First-principles data

amorphous InGaZnO<sub>4</sub> generated with a cooling rate of 3 K/ps, O atom (bonded to 1 In, 1 Ga and 1 Zn; to 1 In, 1 Ga and 2 Zn without the defect; 2.62 Å from the defect) at interstitial H (charge -1; as H on metal; nearest metals Zn at 1.6 Å, Zn at 1.7 Å, Ga at 2.7 Å, In at 2.9 Å and In at 3.3 Å) / HSE06 on r²SCAN geometries (remark: such values missed their lab check; a learned potential made the glass; usually not the lowest form at this charge) / quadrupole coupling C_Q of ¹⁷O 5.54 MHz
α-cristobalite SiO2(101) with 4.9 single silanols per nm², etch step (*O)2(*S)SiF + HF(g) + HF(g) → (*O)(*S)SiF2 + *OH + HF(g) (HF breaking the Si-O back bond, with a second HF as the proton's relay; S in place of one of the site's O neighbours), 1.63 nm² cell / r²SCAN+rVV10 / Bader charge of the reacting O atom at the transition state -1.59 e / Bader charge of the reacting Si atom at the transition state 3.24 e